First-principles data

Task: estimate the r2SCAN+SOC result for the (112̄0) surface of rhombohedral NbZr₂HfN₄ (space group R3̄m, no. 166) (film thickness 8.0 Å) (remark: doubtful: it includes the strain energy of another functional's geometry).
Answer: surface energy γ 2.74 J/m2